Simulation summary

[r2SCAN-L] RbK5P2 [P3m1]: volume = 35 Å³ per atom
[PBEsol] RePd6Au2 [C2/m], +1% biaxial strain in the (010) plane: reflectance at 589 nm = 69.22 %, refractive index n (λ = 589 nm) = 2.832, k at 589 nm = 4.702, refractive index n (λ = 193 nm) = 1.124, k at 193 nm = 1.650